First-principles data

compound & symmetry & system & method & remark & result \\
\hline
polar Pca2₁ phase of ZrO2 with 12.5 cat.% Nb and N on 6.25% of anion sites & - & stress-free, one quasi-random Zr28Nb4O60N4 cell, uniform polarization reversal with the polar and spacer layers swapping roles & r2SCAN+rVV10 & this method missed its lab check; real films switch at far lower fields & intrinsic coercive field from the path's steepest slope (forward) 10.1 MV/cm; intrinsic coercive field from the path's steepest slope (backward) 7.9 MV/cm \\
O-vacancy defect in a-In-Ga-Zn-O of metal composition In:Ga:Zn = 3:1:1 (atomic) & - & 168-atom sample no. 5 & HISS & a learned potential made the glass; not checked against measurements & transition level below conduction band (+2/0, between each charge's most stable site) 0.18 eV \\
HfO2 in space group Pca2₁ (No. 29) & - & (101) film at +2% biaxial strain & HSE06 on r2SCAN+rVV10 geometries & not checked against measurements & computed band gap 6.07 eV \\
clean (0001) surface of ruthenium & - & reaction [C2H3O2]* + HfCp(NMe2)3 → NMe2* + [C2H3O2]Hf(C5H5)(NMe2)2* (HfCp(NMe2)3 = (cyclopentadienyl)tris(dimethylamido)hafnium) at a full inhibitor layer of acetic acid (bound by AcOH → C2H3O2* + ½ H2; 7.6 per nm²), less one molecule per cell,, 1.57 nm² cell & rev-vdW-DF2//r2SCAN+rVV10 & not checked against measurements; from a constrained structure, not a true saddle & transition-state energy (relative to the separated reactants) 3.66 eV; activation barrier (from the adsorbed state) 4.19 eV \\
tetragonal (P42/nmc) Hf0.5Zr0.5O2 with N on 1.56% of the anion sites and F on 1.56% of the anion sites & - & stress-free, one quasi-random Hf16Zr16O62NF cell & LDA & not checked against measurements & mean optical permittivity 5.42 \\
underdense amorphous InGaZnO4 of density 5.24 g/cm³ & - & O atom (bonded to 1 In and 2 Zn at 1.89 to 2.07 Å), defect-free, quenched sample 4 & LAK on r2SCAN geometries & such values missed their lab check; a learned potential made the glass & quadrupole coupling C_Q of ¹⁷O 5.68 MHz \\
the reaction TiBr4* → TiBr3* + Br* on Si-terminated C49-TiSi2(021) (axes a < c < b) & - & - & RPBE//rev-vdW-DF2 & this method puts whole depositions too far uphill; the surface itself rearranges & reaction energy (each species adsorbed separately) -0.56 eV \\
Si & - & interstitial chromium atom adjacent to substitutional carbon (Cr(i)–C(Si)), charge 0, spin 2, about Cs symmetry, nucleus: C with 3 Si at 1.91 to 1.94 Å and 1 Cr at 2.08 Å, part of the defect, 2.08 Å from the atom with the most spin & DD-PBE0 on HSE06 geometries & - & net spin on the atom (in its Voronoi cell) -0.025 electrons \\
the reaction Mo(CH2CCH2)Cp(CO)2* → MoCp(CO)2* + CH2CCH2* on Mo(321) & - & - & rev-vdW-DF2 & this method missed its lab check; the barrier may be too low, as DFT didn't follow the whole path & activation barrier from the adsorbed reactant 1.10 eV \\
bare β-Ga2O3(010) & - & ligand transfer O* + NbF5 → O-NbF4* + F*, which hands F to a top Ga atom (originally bonded to 3 O), 1.37 nm² cell & RPBE//r2SCAN+rVV10 & not checked against measurements; a higher saddle may lie on the way; a ligand has nearly transferred in the adsorbed state; the saddle may be that of another motion; the surface is metastable, as it has a lower form & activation barrier (from the adsorbed state) 0.03 eV \\
polar o-Hf0.5Zr0.5O2 with 6.25% of the cations replaced by Sn & - & stress-free, one quasi-random Hf15Zr15Sn2O64 cell & r2SCAN+rVV10 & not checked against measurements & mean optical permittivity 4.88 \\
In-Ga-Zn oxide (amorphous, 1:1:4 metal atomic ratio) & - & Zn atom (bonded to 4 O; 3.55 Å from the defect) at interstitial H (charge -1; as H on metal; nearest metals Zn at 1.7 Å, In at 1.9 Å, Zn at 2.5 Å, In at 2.9 Å and Zn at 3.2 Å) & LAK on r2SCAN geometries & such values missed their lab check; a learned potential made the glass; usually not the lowest form at this charge & quadrupole coupling C_Q of ⁶⁷Zn -34.9 MHz \\
non-crystalline In2O3 & - & In atom (bonded to 5 O; 2.65 Å from the defect) at interstitial H (charge -1; as a hydroxyl; nearest metals In at 2.6 Å, In at 2.7 Å, In at 2.7 Å, In at 3.2 Å and In at 3.2 Å) & HSE06 on r2SCAN geometries & such values missed their lab check, which had only other elements; a learned potential made the glass; it may ionize in a larger cell; metals trap two of the electrons, and in HSE06 such forms are almost never as stable as charge +1; includes a lasting rearrangement of the glass & quadrupole coupling C_Q of ¹¹⁵In -323 MHz \\
an isolated pair of neutral P and I atoms & - & lowest electronic state found, head-on collision, by centre-of-mass energy & scalar-relativistic CCSD(T) & not checked against measurements & distance of closest approach (at 1000 eV) 0.575 Å \\
SiHN(C(CH3)(NCH3))(CH3) adsorbed on Si-terminated NiSi2(111) & - & - & r2SCAN+rVV10//rev-vdW-DF2 & the same calculation in rev-vdW-DF2 missed its lab check & formation energy (against CH4(g), NH3(g), SiH4(g) and H2(g)) 3.31 eV \\
gaseous diisopropylamine (HNiPr2) & - & C atom (bonded to H, N and 2 C; one of 2 alike), isolated molecule & HSE06 ΔSCF on r2SCAN+rVV10 geometries & - & core-level C 1s binding energy (from the vacuum level, calibrated to one measured line) 291.20 eV; core-level C 1s binding-energy shift (relative to C bonded to 4 H in gaseous CH4) 0.36 eV \\
In-Ga-Zn oxide (amorphous, 2:1:1 metal atomic ratio) & - & In atom (bonded to 6 O; 3.94 Å from the defect) at an O vacancy holding one H (charge +1; as H on metal; the missing O was bonded to 2 Ga and 1 Zn; nearest metals Ga at 1.9 Å, Zn at 1.9 Å, Ga at 2.4 Å, Ga at 2.4 Å and Ga at 3.4 Å) & HSE06 on r2SCAN geometries & such values missed their lab check, which had only other elements; a learned potential made the glass & quadrupole coupling C_Q of ¹¹⁵In -191 MHz \\
CHCHCHC* → CHCHC* + CH* on Ir(111) & - & - & optB88-vdW//rev-vdW-DF2 & not checked against measurements & reaction energy (each species adsorbed separately) -0.18 eV \\
the reaction Ru(Me-amd)(CO)* → Ru(CO)* + Me-amd* on Ru/Si-terminated CsCl-type RuSi(110) & - & Me-amd: N,N'-dimethylacetamidinate & harmonic transition-state theory on RPBE//rev-vdW-DF2 & - & log10 of the forward rate constant in s⁻¹ (200 °C) 4.6; log10 of the forward rate constant in s⁻¹ (300 °C) 6.0; log10 of the forward rate constant in s⁻¹ (400 °C) 7.0; log10 of the backward rate constant in s⁻¹ (300 °C, per site at unit coverages) 9.1 \\
the reaction Ru(cyclo[CH2CHCHCHCHCH])(CO)3* → Ru(CO)3* + cyclo[CH2CHCHCHCHCH]* on Al-terminated RuAl(100) & - & - & r2SCAN+rVV10//rev-vdW-DF2 & the same calculation in rev-vdW-DF2 missed its lab check & activation barrier from the adsorbed reactant 0.07 eV \\
Sr-substituted polar orthorhombic ZrO2 with Sr on 3.12% of cation sites and 1.56% of the O sites vacant to compensate it & - & (111) film at -2% biaxial strain, one quasi-random Zr31SrO63 cell & r2SCAN & not checked against measurements & computed band gap (counting any defect levels) 4.02 eV \\
Pd2PbBi & Cmc21 & r2SCAN structure, axes b < a < c & HSE06 + Boltzmann transport with a constant mean free path & not checked against measurements & transverse orbital magnetoresistance Δρ/ρ (averaged over three axes, with field times mean free path at 100 T nm) 3.7 %; transverse orbital magnetoresistance Δρ/ρ (averaged over three axes, with field times mean free path at 1000 T nm) 67 %; longitudinal orbital magnetoresistance Δρ/ρ (averaged over three axes, with field times mean free path at 100 T nm) 1.6 %; longitudinal orbital magnetoresistance Δρ/ρ (averaged over three axes, with field times mean free path at 1000 T nm) 22 % \\
solid Ga(C9H19N)(C3HF6O)3 (C9H19N has SMILES CC1(C)CCCC(C)(C)N1, C3HF6O has SMILES [O-]C(C(F)(F)F)C(F)(F)F) & - & molecular crystal, space group P21/c, 4 formula units per primitive cell, hypothetical packing copied from the In analogue & PBE0-D4//rev-vdW-DF2 & the same calculation in rev-vdW-DF2 missed its lab check on differences between like compounds & static sublimation energy (no vibrations) 111.9 kJ/mol; sublimation enthalpy at 298 K (estimated as the static energy minus 2RT) 106.9 kJ/mol; D4 dispersion part of the static sublimation energy 112.9 kJ/mol \\
HfCoP & Pnma & r2SCAN structure, axes b < a < c & r2SCAN+SOC & its Fermi surface is small, so slight doping could change this greatly & ballistic conductance per area (across the (001) plane) 0.0407 ×10¹⁵ S/m²; ballistic conductance per area (across the (100) plane) 0.0381 ×10¹⁵ S/m²; ballistic conductance per area (across the (010) plane) 0.0566 ×10¹⁵ S/m²; ballistic conductance per area (across the (110) plane) 0.0532 ×10¹⁵ S/m²; ballistic conductance per area (across the (101) plane) 0.0414 ×10¹⁵ S/m²; ballistic conductance per area (across the (011) plane) 0.0543 ×10¹⁵ S/m² \\